Relaxed structures from a DFT study of the etch step (*Si)(*SiH)2SiH + F(g) → (*Si)(*SiH)2Si• + HF(g) (F• taking H) on Si(110), with one H on each top Si atom

They can include metastable forms, forms that only their symmetry keeps from distorting, and reference structures, such as a clean host or a free molecule. Many lattices were held, and may come from another functional. Learned potentials proposed many of the starting structures, and made any amorphous part.

A slab (1 F, 24 H and 60 Si atoms, net moment 1 μB), relaxed in r2SCAN+rVV10 with the first 24 atoms held:
85
Lattice="11.531 0 0 0 10.8715 0 0 0 25" pbc="T T F"
H 0 0.874 6
H 3.844 0.874 6
H 7.687 0.874 6
H 1.922 3.203 6
H 5.766 3.203 6
H 9.609 3.203 6
H 0 6.309 6
H 3.844 6.309 6
H 7.687 6.309 6
H 1.922 8.639 6
H 5.766 8.639 6
H 9.609 8.639 6
Si 0 0 7.214
Si 3.844 0 7.214
Si 7.687 0 7.214
Si 1.922 4.077 7.214
Si 5.766 4.077 7.214
Si 9.609 4.077 7.214
Si 0 5.436 7.214
Si 3.844 5.436 7.214
Si 7.687 5.436 7.214
Si 1.922 9.513 7.214
Si 5.766 9.513 7.214
Si 9.609 9.513 7.214
Si 0 1.361 9.126
Si 3.843 1.359 9.125
Si 7.688 1.36 9.125
Si 1.922 2.718 9.128
Si 5.765 2.714 9.12
Si 9.609 2.719 9.127
Si 0 6.796 9.126
Si 3.844 6.795 9.127
Si 7.687 6.796 9.127
Si 1.921 8.153 9.127
Si 5.765 8.153 9.128
Si 9.61 8.153 9.127
Si -0.001 0.004 11.044
Si 3.843 0 11.043
Si 7.687 0 11.042
Si 1.921 4.078 11.046
Si 5.765 4.078 11.034
Si 9.61 4.078 11.045
Si 0 5.437 11.044
Si 3.843 5.435 11.046
Si 7.687 5.435 11.046
Si 1.92 9.516 11.041
Si 5.765 9.513 11.046
Si 9.611 9.516 11.041
Si -0.001 1.359 12.966
Si 3.837 1.355 12.964
Si 7.693 1.354 12.963
Si 1.921 2.719 12.964
Si 5.765 2.703 12.95
Si 9.61 2.719 12.963
Si 0 6.798 12.96
Si 3.842 6.806 12.957
Si 7.689 6.806 12.956
Si 1.917 8.161 12.961
Si 5.765 8.161 12.971
Si 9.614 8.161 12.962
Si 5.766 4.148 14.775
Si 1.918 4.084 14.875
Si 9.615 4.084 14.874
Si 0.001 5.433 14.87
Si 3.832 5.435 14.875
Si 7.701 5.435 14.874
Si 1.921 9.523 14.872
Si 5.765 9.531 14.881
Si 9.607 9.523 14.873
Si -0.001 10.863 14.876
Si 3.84 10.867 14.878
Si 7.689 10.868 14.878
H 0 0.866 16.087
H 3.832 0.876 16.083
H 7.697 0.878 16.082
H 1.921 3.217 16.091
H 9.612 3.217 16.09
H 0 6.305 16.084
H 3.861 6.302 16.089
H 7.672 6.302 16.089
H 1.921 8.645 16.081
H 9.609 8.645 16.082
H 5.765 8.653 16.09
H 5.724 2.74 16.806
F 5.709 2.196 17.57

A slab (1 F, 24 H and 60 Si atoms, net moment 1 μB), relaxed in r2SCAN+rVV10 with the first 24 atoms held:
85
Lattice="11.531 0 0 0 10.8715 0 0 0 25" pbc="T T F"
H 0 0.874 6
H 3.844 0.874 6
H 7.687 0.874 6
H 1.922 3.203 6
H 5.766 3.203 6
H 9.609 3.203 6
H 0 6.309 6
H 3.844 6.309 6
H 7.687 6.309 6
H 1.922 8.639 6
H 5.766 8.639 6
H 9.609 8.639 6
Si 0 0 7.214
Si 3.844 0 7.214
Si 7.687 0 7.214
Si 1.922 4.077 7.214
Si 5.766 4.077 7.214
Si 9.609 4.077 7.214
Si 0 5.436 7.214
Si 3.844 5.436 7.214
Si 7.687 5.436 7.214
Si 1.922 9.513 7.214
Si 5.766 9.513 7.214
Si 9.609 9.513 7.214
Si 0 1.356 9.129
Si 3.842 1.358 9.13
Si 7.689 1.358 9.129
Si 1.92 2.716 9.127
Si 5.766 2.711 9.116
Si 9.611 2.716 9.127
Si 0 6.794 9.127
Si 3.843 6.797 9.126
Si 7.688 6.798 9.126
Si 1.921 8.154 9.127
Si 5.765 8.154 9.127
Si 9.61 8.154 9.127
Si 1.921 4.076 11.044
Si 5.766 4.093 11.02
Si 9.61 4.076 11.044
Si 0 5.435 11.047
Si 3.84 5.436 11.042
Si 7.691 5.437 11.042
Si 5.766 9.512 11.048
Si 0 10.867 11.048
Si 3.842 10.867 11.045
Si 7.689 10.866 11.045
Si 1.92 9.505 11.051
Si 9.612 9.505 11.05
Si 5.766 2.673 12.86
Si 0 1.363 12.96
Si 3.839 1.359 12.971
Si 7.692 1.359 12.971
Si 1.923 2.72 12.963
Si 9.608 2.719 12.963
Si 0 6.787 12.97
Si 3.854 6.782 12.966
Si 7.677 6.782 12.966
Si 1.926 8.142 12.969
Si 9.605 8.142 12.968
Si 5.766 8.151 12.964
Si 1.927 4.074 14.877
Si 9.605 4.074 14.877
Si 0 5.409 14.873
Si 3.78 5.508 14.941
Si 7.752 5.509 14.941
Si 1.92 9.522 14.87
Si 5.765 9.515 14.875
Si 9.612 9.523 14.869
Si 0 10.866 14.863
Si 3.846 10.859 14.877
Si 7.685 10.859 14.877
H 5.766 3.028 15.627
Si 5.766 4.514 15.727
H 3.494 6.511 16.016
H 8.038 6.512 16.016
H 0 0.863 16.079
H 3.845 0.859 16.091
H 7.685 0.859 16.091
H 1.921 3.197 16.087
H 9.611 3.197 16.086
H 0 6.28 16.087
H 5.765 8.637 16.085
H 1.909 8.666 16.093
H 9.622 8.666 16.092
F 5.766 4.824 17.314

A slab (1 F, 24 H and 60 Si atoms, net moment 1 μB), relaxed in r2SCAN+rVV10 with the first 24 atoms held:
85
Lattice="11.531 0 0 0 10.8715 0 0 0 25" pbc="T T F"
H 0 0.874 6
H 3.844 0.874 6
H 7.687 0.874 6
H 1.922 3.203 6
H 5.766 3.203 6
H 9.609 3.203 6
H 0 6.309 6
H 3.844 6.309 6
H 7.687 6.309 6
H 1.922 8.639 6
H 5.766 8.639 6
H 9.609 8.639 6
Si 0 0 7.214
Si 3.844 0 7.214
Si 7.687 0 7.214
Si 1.922 4.077 7.214
Si 5.766 4.077 7.214
Si 9.609 4.077 7.214
Si 0 5.436 7.214
Si 3.844 5.436 7.214
Si 7.687 5.436 7.214
Si 1.922 9.513 7.214
Si 5.766 9.513 7.214
Si 9.609 9.513 7.214
Si 3.844 1.357 9.127
Si 7.684 1.356 9.141
Si 11.53 1.365 9.121
Si 1.925 2.716 9.126
Si 5.762 2.716 9.13
Si 9.606 2.713 9.124
Si 0.002 6.793 9.126
Si 3.844 6.797 9.124
Si 7.684 6.793 9.125
Si 9.607 8.149 9.117
Si 1.922 8.155 9.125
Si 5.767 8.157 9.128
Si 11.528 0.011 11.039
Si 1.931 4.065 11.049
Si 9.604 4.067 11.041
Si 0.003 5.412 11.029
Si 3.843 5.44 11.041
Si 7.677 5.414 11.028
Si 1.915 9.528 11.032
Si 5.767 9.524 11.043
Si 9.61 9.519 11.019
Si 3.844 0.009 11.053
Si 7.688 0.006 11.078
Si 5.754 4.064 11.056
Si 0.01 6.765 12.942
Si 3.83 6.832 12.934
Si 7.677 6.768 12.936
Si 9.603 8.095 12.874
Si 1.9 8.164 12.935
Si 5.78 8.157 12.948
Si -0.001 1.367 12.961
Si 3.855 1.351 12.989
Si 7.7 1.364 13.015
Si 1.931 2.715 12.978
Si 5.764 2.736 13.005
Si 9.612 2.729 12.975
Si 9.628 9.447 14.747
Si 3.811 5.497 14.843
Si 11.498 10.842 14.846
Si 1.921 4.109 14.869
Si 9.593 4.097 14.882
Si 5.719 4.161 14.89
Si 7.676 5.447 14.873
Si 11.519 5.431 14.873
Si 1.899 9.504 14.856
Si 5.783 9.468 14.893
Si 3.841 10.819 14.881
Si 7.426 0.264 15.088
H 8.576 0.133 16.05
F 6.601 1.373 15.965
H 9.472 8.663 16.007
H 3.825 0.798 16.106
H 11.436 0.801 16.086
H 9.592 3.218 16.091
H 1.948 3.252 16.092
H 11.524 6.326 16.07
H 3.793 6.37 16.057
H 7.701 6.352 16.062
H 1.875 8.623 16.062
H 5.764 8.576 16.091
H 5.626 3.418 16.171
